Compound & Symmetry & System & Functional & Remark & Computed smallest direct gap [eV] \\
\hline
trigonal ordered AlAs$_{0.5}$Sb$_{0.5}$ & P3m1, no. 156 & +3% uniaxial deformation along [1$\bar{1}$00] & GGA-PBE & doubtful: the gap is so narrow that the bands may be crossed or inverted & 0.019 \\